Calculated properties

| Crystal | Symmetry | System | Method | Remark | Result |
|---|---|---|---|---|---|
| orthorhombic cesium lead tribromide | Pnma, #62 | positive charge carriers (holes) | r2SCAN with spin–orbit coupling | - | Seebeck coefficient α for a doping density of 1e+18/cm³ at 300 K 655 μV K⁻¹; Seebeck coefficient α for a doping density of 1e+19/cm³ at 300 K 458 μV K⁻¹; Seebeck coefficient α for a doping density of 1e+20/cm³ at 300 K 267 μV K⁻¹; Seebeck coefficient α for a doping density of 1e+21/cm³ at 300 K 108 μV K⁻¹ |
| Tl3SbS3 | R3m, #160 | negative charge carriers (e⁻) | r2SCAN with spin–orbit coupling | - | Seebeck coefficient α for a doping density of 1e+18/cm³ at 300 K -475 μV K⁻¹; Seebeck coefficient α for a doping density of 1e+19/cm³ at 300 K -280 μV K⁻¹; Seebeck coefficient α for a doping density of 1e+20/cm³ at 300 K -115 μV K⁻¹; Seebeck coefficient α for a doping density of 1e+21/cm³ at 300 K -36 μV K⁻¹ |
| Hf2Pd2AlBi | I-42d, #122 | positive charge carriers (holes) | r2SCAN with spin–orbit coupling | The undoped crystal's own electrons and holes change the coefficient by 10 μV/K or more up to 10¹⁹ per cm³ at 600 K and up to 10²⁰ at 900 K, and the second set's often at heavier doping and lower temperature too. Those values, of which some even have their sign reversed, hang on the gap, and on giving electrons and holes the same relaxation time. HSE06 gives these bands a gap of 0.56 eV | Seebeck coefficient α for a doping density of 1e+18/cm³ at 300 K 622 μV K⁻¹; Seebeck coefficient α for a doping density of 1e+19/cm³ at 300 K 424 μV K⁻¹; Seebeck coefficient α for a doping density of 1e+20/cm³ at 300 K 231 μV K⁻¹; Seebeck coefficient α for a doping density of 1e+21/cm³ at 300 K 72 μV K⁻¹ |
| rock-salt praseodymium bismuthide | - | negative charge carriers (e⁻) | HSE06 | - | Seebeck coefficient α for a doping density of 1e+18/cm³ at 300 K -4 μV K⁻¹; Seebeck coefficient α for a doping density of 1e+19/cm³ at 300 K -4 μV K⁻¹; Seebeck coefficient α for a doping density of 1e+20/cm³ at 300 K -4 μV K⁻¹; Seebeck coefficient α for a doping density of 1e+21/cm³ at 300 K -9 μV K⁻¹ |
| C10H16O10Zn | P-1, #2 | negative charge carriers (e⁻) | HSE06 with spin–orbit coupling | - | Seebeck coefficient α for a doping density of 1e+18/cm³ at 300 K -614 μV K⁻¹; Seebeck coefficient α for a doping density of 1e+19/cm³ at 300 K -416 μV K⁻¹; Seebeck coefficient α for a doping density of 1e+20/cm³ at 300 K -224 μV K⁻¹; Seebeck coefficient α for a doping density of 1e+21/cm³ at 300 K -71 μV K⁻¹ |
| KYSiS4 | P21 | holes | HSE06 with spin–orbit coupling | - | Seebeck coefficient α for a doping density of 1e+18/cm³ at 300 K 662 μV K⁻¹; Seebeck coefficient α for a doping density of 1e+19/cm³ at 300 K 464 μV K⁻¹; Seebeck coefficient α for a doping density of 1e+20/cm³ at 300 K 268 μV K⁻¹; Seebeck coefficient α for a doping density of 1e+21/cm³ at 300 K 85 μV K⁻¹ |
| PrAgSn | P6_3mc, #186 | positive charge carriers (holes) | r2SCAN with spin–orbit coupling | The undoped crystal's own electrons and holes change the coefficient by 10 μV/K or more up to 10²⁰ per cm³ at 300 K, up to 10²⁰ at 600 K and up to 10²⁰ at 900 K, and the second set's often at heavier doping and lower temperature too. Those values, of which some even have their sign reversed, hang on the overlap, and on giving electrons and holes the same relaxation time. r2SCAN can close a real gap. In the DFT code and without spin-orbit coupling, HSE06 gives these bands no gap | Seebeck coefficient α for a doping density of 1e+18/cm³ at 300 K -21 μV K⁻¹; Seebeck coefficient α for a doping density of 1e+19/cm³ at 300 K -21 μV K⁻¹; Seebeck coefficient α for a doping density of 1e+20/cm³ at 300 K -18 μV K⁻¹; Seebeck coefficient α for a doping density of 1e+21/cm³ at 300 K 19 μV K⁻¹ |
| TaRuAs | F-43m | holes | HSE06 with spin–orbit coupling | - | Seebeck coefficient α for a doping density of 1e+18/cm³ at 300 K 578 μV K⁻¹; Seebeck coefficient α for a doping density of 1e+19/cm³ at 300 K 382 μV K⁻¹; Seebeck coefficient α for a doping density of 1e+20/cm³ at 300 K 200 μV K⁻¹; Seebeck coefficient α for a doping density of 1e+21/cm³ at 300 K 74 μV K⁻¹ |
| Bi2MgS4 | C2/m, #12 | positive charge carriers (holes) | HSE06 with spin–orbit coupling | - | Seebeck coefficient α for a doping density of 1e+18/cm³ at 300 K 584 μV K⁻¹; Seebeck coefficient α for a doping density of 1e+19/cm³ at 300 K 387 μV K⁻¹; Seebeck coefficient α for a doping density of 1e+20/cm³ at 300 K 202 μV K⁻¹; Seebeck coefficient α for a doping density of 1e+21/cm³ at 300 K 47 μV K⁻¹ |
| strontium thioaluminate | Cccm, #66 | positive charge carriers (holes) | HSE06 with spin–orbit coupling | - | Seebeck coefficient α for a doping density of 1e+18/cm³ at 300 K 639 μV K⁻¹; Seebeck coefficient α for a doping density of 1e+19/cm³ at 300 K 441 μV K⁻¹; Seebeck coefficient α for a doping density of 1e+20/cm³ at 300 K 248 μV K⁻¹; Seebeck coefficient α for a doping density of 1e+21/cm³ at 300 K 81 μV K⁻¹ |
| β-molybdenum(VI) oxide | - | negative charge carriers (e⁻) | HSE06 with spin–orbit coupling | - | Seebeck coefficient α for a doping density of 1e+18/cm³ at 300 K -617 μV K⁻¹; Seebeck coefficient α for a doping density of 1e+19/cm³ at 300 K -420 μV K⁻¹; Seebeck coefficient α for a doping density of 1e+20/cm³ at 300 K -231 μV K⁻¹; Seebeck coefficient α for a doping density of 1e+21/cm³ at 300 K -61 μV K⁻¹ |
| CaHf(PO4)2 | C2/m, #12 | negative charge carriers (e⁻) | r2SCAN with spin–orbit coupling | - | Seebeck coefficient α for a doping density of 1e+18/cm³ at 300 K -552 μV K⁻¹; Seebeck coefficient α for a doping density of 1e+19/cm³ at 300 K -355 μV K⁻¹; Seebeck coefficient α for a doping density of 1e+20/cm³ at 300 K -172 μV K⁻¹; Seebeck coefficient α for a doping density of 1e+21/cm³ at 300 K -63 μV K⁻¹ |
| KHgF3 | Pm-3m, #221 | positive charge carriers (holes) | r2SCAN with spin–orbit coupling | The undoped crystal's own electrons and holes change the coefficient by 10 μV/K or more up to 10¹⁸ per cm³ at 900 K, and the second set's often at heavier doping and lower temperature too. Those values hang on the gap, and on giving electrons and holes the same relaxation time. r2SCAN usually makes a gap too narrow. HSE06 gives these bands a gap of 2.16 eV | Seebeck coefficient α for a doping density of 1e+18/cm³ at 300 K 681 μV K⁻¹; Seebeck coefficient α for a doping density of 1e+19/cm³ at 300 K 482 μV K⁻¹; Seebeck coefficient α for a doping density of 1e+20/cm³ at 300 K 284 μV K⁻¹; Seebeck coefficient α for a doping density of 1e+21/cm³ at 300 K 92 μV K⁻¹ |
| Na2SiO2(OH)2·4H2O | P-1, #2 | positive charge carriers (holes) | r2SCAN with spin–orbit coupling | The holes are so heavy that they may hop rather than move in bands, which the calculation assumes | Seebeck coefficient α for a doping density of 1e+18/cm³ at 300 K 783 μV K⁻¹; Seebeck coefficient α for a doping density of 1e+19/cm³ at 300 K 585 μV K⁻¹; Seebeck coefficient α for a doping density of 1e+20/cm³ at 300 K 386 μV K⁻¹; Seebeck coefficient α for a doping density of 1e+21/cm³ at 300 K 185 μV K⁻¹ |
| LaTa3O9 | P2_1/m, #11 | negative charge carriers (e⁻) | r2SCAN with spin–orbit coupling | - | Seebeck coefficient α for a doping density of 1e+18/cm³ at 300 K -520 μV K⁻¹; Seebeck coefficient α for a doping density of 1e+19/cm³ at 300 K -326 μV K⁻¹; Seebeck coefficient α for a doping density of 1e+20/cm³ at 300 K -164 μV K⁻¹; Seebeck coefficient α for a doping density of 1e+21/cm³ at 300 K -53 μV K⁻¹ |
| Rb3PdF5 | P4/mbm, #127 | positive charge carriers (holes) | HSE06 with spin–orbit coupling | The holes are so heavy that they may hop rather than move in bands, which the calculation assumes | Seebeck coefficient α for a doping density of 1e+18/cm³ at 300 K 807 μV K⁻¹; Seebeck coefficient α for a doping density of 1e+19/cm³ at 300 K 609 μV K⁻¹; Seebeck coefficient α for a doping density of 1e+20/cm³ at 300 K 410 μV K⁻¹; Seebeck coefficient α for a doping density of 1e+21/cm³ at 300 K 209 μV K⁻¹ |
| antiperovskite Ca3SnO | Pm-3m | electrons | r2SCAN with spin–orbit coupling | The undoped crystal's own electrons and holes change the coefficient by 10 μV/K or more up to 10¹⁸ per cm³ at 300 K, up to 10¹⁹ at 600 K and up to 10²⁰ at 900 K, and the second set's often at heavier doping and lower temperature too. Those values hang on the gap, and on giving electrons and holes the same relaxation time. r2SCAN usually makes a gap too narrow. HSE06 gives these bands a gap of 0.23 eV | Seebeck coefficient α for a doping density of 1e+18/cm³ at 300 K -110 μV K⁻¹; Seebeck coefficient α for a doping density of 1e+19/cm³ at 300 K -117 μV K⁻¹; Seebeck coefficient α for a doping density of 1e+20/cm³ at 300 K -50 μV K⁻¹ |
| K4SrU3O12 | Im-3m, #229 | negative charge carriers (e⁻) | r2SCAN with spin–orbit coupling | The undoped crystal's own electrons and holes change the coefficient by 10 μV/K or more up to 10¹⁸ per cm³ at 900 K, and the second set's often at heavier doping and lower temperature too. Those values hang on the gap, and on giving electrons and holes the same relaxation time. r2SCAN usually makes a gap too narrow; The electrons are so heavy that they may hop rather than move in bands, which the calculation assumes | Seebeck coefficient α for a doping density of 1e+18/cm³ at 300 K -767 μV K⁻¹; Seebeck coefficient α for a doping density of 1e+19/cm³ at 300 K -568 μV K⁻¹; Seebeck coefficient α for a doping density of 1e+20/cm³ at 300 K -370 μV K⁻¹; Seebeck coefficient α for a doping density of 1e+21/cm³ at 300 K -175 μV K⁻¹ |
| LaCuTeS | P2_1/c, #14 | positive charge carriers (holes) | r2SCAN with spin–orbit coupling | The undoped crystal's own electrons and holes change the coefficient by 10 μV/K or more up to 10¹⁸ per cm³ at 600 K and up to 10¹⁹ at 900 K, and the second set's often at heavier doping and lower temperature too. Those values hang on the gap, and on giving electrons and holes the same relaxation time. r2SCAN usually makes a gap too narrow. HSE06 gives these bands a gap of 0.87 eV | Seebeck coefficient α for a doping density of 1e+18/cm³ at 300 K 383 μV K⁻¹; Seebeck coefficient α for a doping density of 1e+19/cm³ at 300 K 199 μV K⁻¹; Seebeck coefficient α for a doping density of 1e+20/cm³ at 300 K 85 μV K⁻¹; Seebeck coefficient α for a doping density of 1e+21/cm³ at 300 K 34 μV K⁻¹ |
| ABBF | R3, #146 | negative charge carriers (e⁻) | HSE06 with spin–orbit coupling | - | Seebeck coefficient α for a doping density of 1e+18/cm³ at 300 K -423 μV K⁻¹; Seebeck coefficient α for a doping density of 1e+19/cm³ at 300 K -231 μV K⁻¹; Seebeck coefficient α for a doping density of 1e+20/cm³ at 300 K -78 μV K⁻¹ |
| 2H-silver gallium oxide | - | positive charge carriers (holes) | r2SCAN with spin–orbit coupling | The undoped crystal's own electrons and holes change the coefficient by 10 μV/K or more up to 10¹⁸ per cm³ at 900 K, and the second set's often at heavier doping and lower temperature too. Those values hang on the gap, and on giving electrons and holes the same relaxation time. r2SCAN usually makes a gap too narrow. HSE06 gives these bands a gap of 2.05 eV | Seebeck coefficient α for a doping density of 1e+18/cm³ at 300 K 749 μV K⁻¹; Seebeck coefficient α for a doping density of 1e+19/cm³ at 300 K 551 μV K⁻¹; Seebeck coefficient α for a doping density of 1e+20/cm³ at 300 K 355 μV K⁻¹; Seebeck coefficient α for a doping density of 1e+21/cm³ at 300 K 173 μV K⁻¹ |
| strontium chromate | I4_1/a, #88 | negative charge carriers (e⁻) | HSE06 with spin–orbit coupling | - | Seebeck coefficient α for a doping density of 1e+18/cm³ at 300 K -622 μV K⁻¹; Seebeck coefficient α for a doping density of 1e+19/cm³ at 300 K -425 μV K⁻¹; Seebeck coefficient α for a doping density of 1e+20/cm³ at 300 K -239 μV K⁻¹; Seebeck coefficient α for a doping density of 1e+21/cm³ at 300 K -115 μV K⁻¹ |
| Sr2CdUO6 | P21/c | electrons | r2SCAN with spin–orbit coupling | The undoped crystal's own electrons and holes change the coefficient by 10 μV/K or more up to 10¹⁸ per cm³ at 900 K, and the second set's often at heavier doping and lower temperature too. Those values hang on the gap, and on giving electrons and holes the same relaxation time. r2SCAN usually makes a gap too narrow. HSE06 gives these bands a gap of 3.47 eV; The electrons are so heavy that they may hop rather than move in bands, which the calculation assumes | Seebeck coefficient α for a doping density of 1e+18/cm³ at 300 K -805 μV K⁻¹; Seebeck coefficient α for a doping density of 1e+19/cm³ at 300 K -606 μV K⁻¹; Seebeck coefficient α for a doping density of 1e+20/cm³ at 300 K -407 μV K⁻¹; Seebeck coefficient α for a doping density of 1e+21/cm³ at 300 K -204 μV K⁻¹ |
| Bi3ScSe6 | P2_1/m, #11 | negative charge carriers (e⁻) | r2SCAN with spin–orbit coupling | The undoped crystal's own electrons and holes change the coefficient by 10 μV/K or more up to 10¹⁹ per cm³ at 600 K and up to 10¹⁹ at 900 K, and the second set's often at heavier doping and lower temperature too. Those values hang on the gap, and on giving electrons and holes the same relaxation time. r2SCAN usually makes a gap too narrow. HSE06 gives these bands a gap of 0.56 eV | Seebeck coefficient α for a doping density of 1e+18/cm³ at 300 K -476 μV K⁻¹; Seebeck coefficient α for a doping density of 1e+19/cm³ at 300 K -286 μV K⁻¹; Seebeck coefficient α for a doping density of 1e+20/cm³ at 300 K -122 μV K⁻¹; Seebeck coefficient α for a doping density of 1e+21/cm³ at 300 K 0 μV K⁻¹ |
| half-Heusler TiIrSb | F-43m | holes | HSE06 with spin–orbit coupling | - | Seebeck coefficient α for a doping density of 1e+18/cm³ at 300 K 566 μV K⁻¹; Seebeck coefficient α for a doping density of 1e+19/cm³ at 300 K 369 μV K⁻¹; Seebeck coefficient α for a doping density of 1e+20/cm³ at 300 K 185 μV K⁻¹; Seebeck coefficient α for a doping density of 1e+21/cm³ at 300 K 66 μV K⁻¹ |
| Ba2ZrTiN4 | P4mm | holes | r2SCAN with spin–orbit coupling | The undoped crystal's own electrons and holes change the coefficient by 10 μV/K or more up to 10¹⁸ per cm³ at 900 K, and the second set's often at heavier doping and lower temperature too. Those values hang on the gap, and on giving electrons and holes the same relaxation time. r2SCAN usually makes a gap too narrow. HSE06 gives these bands a gap of 1.86 eV | Seebeck coefficient α for a doping density of 1e+18/cm³ at 300 K 545 μV K⁻¹; Seebeck coefficient α for a doping density of 1e+19/cm³ at 300 K 349 μV K⁻¹; Seebeck coefficient α for a doping density of 1e+20/cm³ at 300 K 174 μV K⁻¹; Seebeck coefficient α for a doping density of 1e+21/cm³ at 300 K 87 μV K⁻¹ |
| CaCuScTe2Se | Cmcm, #63 | negative charge carriers (e⁻) | HSE06 with spin–orbit coupling | - | Seebeck coefficient α for a doping density of 1e+18/cm³ at 300 K -421 μV K⁻¹; Seebeck coefficient α for a doping density of 1e+19/cm³ at 300 K -230 μV K⁻¹; Seebeck coefficient α for a doping density of 1e+20/cm³ at 300 K -81 μV K⁻¹; Seebeck coefficient α for a doping density of 1e+21/cm³ at 300 K -30 μV K⁻¹ |
| La6Ge3S14 | P3, #143 | positive charge carriers (holes) | r2SCAN with spin–orbit coupling | - | Seebeck coefficient α for a doping density of 1e+18/cm³ at 300 K 617 μV K⁻¹; Seebeck coefficient α for a doping density of 1e+19/cm³ at 300 K 418 μV K⁻¹; Seebeck coefficient α for a doping density of 1e+20/cm³ at 300 K 220 μV K⁻¹; Seebeck coefficient α for a doping density of 1e+21/cm³ at 300 K 19 μV K⁻¹ |
| CaTiO3 | Cmcm | holes | r2SCAN with spin–orbit coupling | - | Seebeck coefficient α for a doping density of 1e+18/cm³ at 300 K 639 μV K⁻¹; Seebeck coefficient α for a doping density of 1e+19/cm³ at 300 K 441 μV K⁻¹; Seebeck coefficient α for a doping density of 1e+20/cm³ at 300 K 246 μV K⁻¹; Seebeck coefficient α for a doping density of 1e+21/cm³ at 300 K 84 μV K⁻¹ |
| TlIn3S5 | C2/m, #12 | positive charge carriers (holes) | HSE06 with spin–orbit coupling | - | Seebeck coefficient α for a doping density of 1e+18/cm³ at 300 K 612 μV K⁻¹; Seebeck coefficient α for a doping density of 1e+19/cm³ at 300 K 414 μV K⁻¹; Seebeck coefficient α for a doping density of 1e+20/cm³ at 300 K 214 μV K⁻¹; Seebeck coefficient α for a doping density of 1e+21/cm³ at 300 K 36 μV K⁻¹ |
| CaMg2ZnF8 | Cmmm, #65 | positive charge carriers (holes) | HSE06 with spin–orbit coupling | - | Seebeck coefficient α for a doping density of 1e+18/cm³ at 300 K 787 μV K⁻¹; Seebeck coefficient α for a doping density of 1e+19/cm³ at 300 K 589 μV K⁻¹; Seebeck coefficient α for a doping density of 1e+20/cm³ at 300 K 391 μV K⁻¹; Seebeck coefficient α for a doping density of 1e+21/cm³ at 300 K 192 μV K⁻¹ |
| ordered Ga0.75Al0.25N | Pm, #6 | positive charge carriers (holes) | r2SCAN with spin–orbit coupling | - | Seebeck coefficient α for a doping density of 1e+18/cm³ at 300 K 596 μV K⁻¹; Seebeck coefficient α for a doping density of 1e+19/cm³ at 300 K 400 μV K⁻¹; Seebeck coefficient α for a doping density of 1e+20/cm³ at 300 K 221 μV K⁻¹; Seebeck coefficient α for a doping density of 1e+21/cm³ at 300 K 89 μV K⁻¹ |